HSE gives RbLiCdO₂ (space group C2/m, No. 12) (+3% (001) biaxial strain, out-of-plane dimension fixed) a calculated smallest direct gap of 2.552 eV. HSE06+D3 predicts that H2HgF4 (space group C2/m) (at 6 GPa) (remark: doubtful: two programs disagree under rVV10) has a calculated smallest direct gap of 4.574 eV.